DFT results

At the r²SCAN level, the (11-20) surface plane of GaCdAsS in R3m, #160 (d_slab = 8.1 Å) shows an E_vac − E_CBM of 3.79 eV.